Computed values

1. MgRuGa (Pmmm), +2.4% biaxial strain in the (100) plane, other dimensions held: HISS lowest optical-branch frequency at the BZ center (negative for an imaginary mode) 142.6 cm-1
2. tetragonal VAl$_{2}$W$_{3}$ (P4/mmm): PBEsol+DMFT maximum dynamically screened moment of a d shell in the paramagnetic state 0.078 Bohr magnetons, largest instantaneous d-electron local moment 1.728 Bohr magnetons, quasiparticle mass enhancement 1.024
3. trigonal PbGe$_{5}$ (P3m1): revTPSS DOS near E$_{F}$ (about ±0.2 eV) 0.118 states/eV per atom
4. monoclinic La$_{4}$Se$_{3}$SCl$_{4}$ (Pm), +2.4% isotropic strain within the (001) plane: M08-HX calculated smallest direct gap 4.364 eV